Calculated properties

According to PET-OMat-S (machine-learned potential), the orthorhombic Cr4Ni (010) surface (Fmmm, #69) (slab thickness = 7.7 Å) has a specific surface energy of 2.8 J m⁻².
At the LDA level, the tetragonal HfZrN2O (100) surface (I4mm, #107) (slab thickness = 4.0 Å) shows an IP of 5.1 eV.